Simulation summary

With r²SCAN, we obtain for BaAgO₂ (Cmmm) an average DOS within approximately ±0.2 eV of the Fermi level of 0.436 states/eV per atom.
Calculations on ringwoodite (Mg₂SiO₄) with optB88-vdW yield a calculated energy gap of 4.88 eV. In experiments on Mg2SiO4 (forsterite, Pnma), the optical gap is 7.5 eV (single crystal, onset of absorption, possibly excitonic, band gap may be higher, optical transmission).
Calculations on Sc₂TiN₃ (I4/mmm) with HSE06 yield a K_0 of 240 GPa.
With GGA-PBEsol, we obtain for HfAuAl (F-43m) (remark: doubtful) a direction-averaged hole mass m_h (harmonic mean) of 1.086 m₀.
With PBEsol on HSE06 bands+SOC, we obtain for SiC (P4₂/mnm) ((001)-plane biaxial strain: -0.8%) (remark: doubtful) an out-of-plane electron mobility at 300 K under in-plane strain of 1279 cm2/V·s, a directionally averaged hole mobility at 300 K of 365.0 cm2/V·s, an in-plane averaged hole mobility μ_h (strained plane, T = 300 K) of 475.7 cm2/V·s and an out-of-plane hole mobility at 300 K (normal to the strain plane) of 143.7 cm2/V·s. Experiment gives SiC (4H, P63mc) an electron mobility of 1000 cm²/(V s) (298 K, undoped). Experiment gives unstrained SiC (4H, P63mc) a hole mobility of 115 cm²/(V s) (298 K).
With evGW0@r2SCAN, we obtain for SrBa₂PbTeSe₃ (Pm) a calculated energy gap of 3.23 eV.
Calculations on NaLiS (P4/nmm) with GGA-PBEsol yield a Hill shear modulus of 25.07 GPa, a polycrystalline Young's modulus (Hill) of 61.47 GPa, a C11 of 79.38 GPa, a C12 of 7.61 GPa and a C13 of 24.23 GPa.
Calculations on Pb₄CdSe₂Te₃ (R3m) with LDA yield a calculated direct band gap of 0.418 eV.
Calculations on Ge₂C₃ (C2/m) with GGA-PBEsol yield a mean atomic volume of 10.7 Å³/atom.
With rVV10, we obtain for Sn₂TiTe₆ (C2/m) a lowest optical phonon frequency at Γ (imaginary shown as negative) of 24.64 cm⁻¹.
With HISS, we obtain for Pt₂Al (Fm-3m) a calculated energy gap of 0.00 eV.
With r²SCAN, we obtain for RbPbIrH₆ (P3m1) a static dielectric constant ε_0 of 20.2.
With r²SCAN, we obtain for Ca₃Cd (Pm-3m) a mean atomic volume of 34.1 Å³/atom.
Calculations on ZnIn₂Se₄ (P-42m) with HISS yield a C13 of 31.73 GPa, a C33 of 57.75 GPa, a C44 of 32.06 GPa, a Poisson's ratio (Hill) of 0.265, a longitudinal wave velocity of the polycrystalline aggregate of 3.672 km s⁻¹ and a polycrystalline transverse sound velocity of 2.076 km s⁻¹.
Calculations on Cu₄Pt (C2/m) with MS2 yield an average DOS within approximately ±0.2 eV of the Fermi level of 0.338 states/eV per atom.
Calculations on Mg2Nb2Ti (I4/mmm) with r²SCAN yield a lowest optical phonon frequency at Γ (imaginary shown as negative) of 68.91 cm⁻¹.
Calculations on SnSi5 (Imm2) (-3% uniaxial strain along [001]) with PET-OMAD-S (machine-learned potential) yield a mean atomic volume of 21.8 Å³/atom.
With MACE-MPA-0+D3(BJ) (machine-learned potential), we obtain for Sr₃BaS₄ (P4/mmm) a ΔE_f of -2.26 eV per atom.
Calculations on CuInSe2 (P-4m2) (+1.5% biaxial strain in the (001) plane) with r²SCAN yield a strain perpendicular to the (001) plane of -1.995 %.
With HISS, we obtain for HfWSe₂Te₂ (P3m1) (at the lattice parameters of VWSe₂Te₂) a calculated energy gap of 0.00 eV.
With r²SCAN, we obtain for hexagonal close-packed Ti (uniaxial [11-20] strain of -0.5%) an average DOS within approximately ±0.2 eV of the Fermi level of 0.932 states/eV per atom, an average Fermi velocity of 3.108 10⁵ m/s, a strain energy E_s of 0.212 meV per atom and an applied uniaxial stress (σ > 0 for tension) of -0.719 GPa.
With HSEsol, we obtain for Ir₂AuZn₃ (P4/mmm) an average DOS within approximately ±0.4 eV of the Fermi level of 0.219 states/eV per atom.
With GGA-PBEsol, we obtain for Ba2Sb2S5 (P21/c) a K_0 of 28 GPa.
With GGA-PBEsol, we obtain for K₃LuBr₆ (R3) a conduction-band effective mass of 0.36 m₀.
With GGA-PBEsol, we obtain for CrNbHfN₃ (Imm2) a total magnetic moment per atom of 0.32 μB/atom.
With vdW-DF-C09, we obtain for AuCd₅ (P-62m) a lowest optical phonon frequency at Γ (imaginary shown as negative) of 69.79 cm⁻¹.
Calculations on delta-WN (P-6m2) (+1% biaxial strain in the (10-10) plane) with SevenNet-0 (machine-learned potential) yield a strain energy E_s of 3.757 meV per atom and a mean in-plane stress (negative in compression) of 5.734 GPa.
Calculations on ScHfTi₂Sb₂ (I4mm) with optB88-vdW yield a mean atomic volume of 20.8 Å³/atom.
With N12-SX, we obtain for Hf₂SnSe₆ (P-3m1) (+1.5% biaxial strain parallel to (0001), zero out-of-plane strain) a calculated energy gap of 1.30 eV.
With r²SCAN, we obtain for Li₃NbO₄ (I-42m) a direction-averaged hole mass m_h (harmonic mean) of 2.207 m₀.
Calculations on Sr₂MoWO₈ (I-4) with GGA-PBEsol yield a longitudinal wave velocity of the polycrystalline aggregate of 4.558 km s⁻¹, a polycrystalline transverse sound velocity of 2.431 km s⁻¹ and a Debye temperature (elastic) of 332.0 K.
Calculations on HfTiGe₂O₈ (Cmmm) with LDA (remark: doubtful: it includes the strain energy of another functional's geometry) yield a ΔE_f of -2.83 eV per atom.